DFT (r2SCAN) gives orthorhombic CaPt₃O₆ (Cmmm) (at 600 K) a single-grain lattice thermal conductivity κ_l (a axis, 100 nm grain) of 10 W m-1 K-1, a b-axis lattice thermal conductivity of a single 100 nm grain of 8.3 W m-1 K-1 and a κ_L along c in a single 100 nm grain of 14 W m-1 K-1.
r²SCAN+rVV10 predicts that CrAsSe4 (C2/m) (at 300 K) (remark: metallic, and in good metals electrons carry most of the heat; the lattice part leaves out scattering by electrons, so may be too high) has a single-grain lattice thermal conductivity κ_l (a axis, 100 nm grain) of 2.0 W m-1 K-1, a b-axis lattice thermal conductivity of a single 100 nm grain of 5.8 W m-1 K-1 and a κ_L along c in a single 100 nm grain of 6.7 W m-1 K-1.
DFT (r2SCAN) gives hexagonal Y₃MgAlS₇ (P6₃) (at 300 K) a single-grain lattice thermal conductivity κ_l (a axis, 100 nm grain) of 1.2 W m-1 K-1, a b-axis lattice thermal conductivity of a single 100 nm grain of 1.2 W m-1 K-1 and a κ_L along c in a single 100 nm grain of 2.0 W m-1 K-1.
r²SCAN+U predicts that rhombohedral NiTe₆O₁₃ (R3̄) (at 300 K) has a single-grain lattice thermal conductivity κ_l (a axis, 100 nm grain) of 1.4 W m-1 K-1, a b-axis lattice thermal conductivity of a single 100 nm grain of 1.4 W m-1 K-1 and a κ_L along c in a single 100 nm grain of 1.2 W m-1 K-1.
DFT (r2SCAN) predicts that orthorhombic LiVO₂(TeO₃) (P2₁2₁2₁) (at 300 K) has a single-grain lattice thermal conductivity κ_l (a axis, 100 nm grain) of 1.4 W m-1 K-1, a b-axis lattice thermal conductivity of a single 100 nm grain of 1.2 W m-1 K-1 and a κ_L along c in a single 100 nm grain of 1.2 W m-1 K-1.
DFT (r2SCAN) gives high-pressure orthorhombic iron tetraphosphide (at 600 K) a single-grain lattice thermal conductivity κ_l (a axis, 100 nm grain) of 13 W m-1 K-1, a b-axis lattice thermal conductivity of a single 100 nm grain of 11 W m-1 K-1 and a κ_L along c in a single 100 nm grain of 10 W m-1 K-1.
DFT (r2SCAN) gives RbBaPO4 (Pnma) (at 300 K) a single-grain lattice thermal conductivity κ_l (a axis, 100 nm grain) of 1.1 W m-1 K-1, a b-axis lattice thermal conductivity of a single 100 nm grain of 1.1 W m-1 K-1 and a κ_L along c in a single 100 nm grain of 0.87 W m-1 K-1.
r²SCAN+rVV10 predicts that orthorhombic CsBaPS₄ (Pnma) (at 300 K) has a single-grain lattice thermal conductivity κ_l (a axis, 100 nm grain) of 0.41 W m-1 K-1, a b-axis lattice thermal conductivity of a single 100 nm grain of 0.62 W m-1 K-1 and a κ_L along c in a single 100 nm grain of 0.46 W m-1 K-1.
DFT (r2SCAN) predicts that monoclinic ZnSeO₃ (zinc selenite) (P2₁/c) (at 600 K) has a single-grain lattice thermal conductivity κ_l (a axis, 100 nm grain) of 1.4 W m-1 K-1, a b-axis lattice thermal conductivity of a single 100 nm grain of 1.2 W m-1 K-1 and a κ_L along c in a single 100 nm grain of 1.3 W m-1 K-1.
r²SCAN+U predicts that rhombohedral BaCo₂(PO₄)₂ (R3̄) (at 300 K) has a single-grain lattice thermal conductivity κ_l (a axis, 100 nm grain) of 3.8 W m-1 K-1, a b-axis lattice thermal conductivity of a single 100 nm grain of 3.8 W m-1 K-1 and a κ_L along c in a single 100 nm grain of 1.4 W m-1 K-1.
r²SCAN+U predicts that MnSb2O6 (P-31m) (at 300 K) has a single-grain lattice thermal conductivity κ_l (a axis, 100 nm grain) of 7.9 W m-1 K-1, a b-axis lattice thermal conductivity of a single 100 nm grain of 7.9 W m-1 K-1 and a κ_L along c in a single 100 nm grain of 4.0 W m-1 K-1.
r²SCAN+rVV10 predicts that BaTeSe (Cc) (at 300 K) has a single-grain lattice thermal conductivity κ_l (a axis, 100 nm grain) of 0.55 W m-1 K-1, a b-axis lattice thermal conductivity of a single 100 nm grain of 0.58 W m-1 K-1 and a κ_L along c in a single 100 nm grain of 0.65 W m-1 K-1.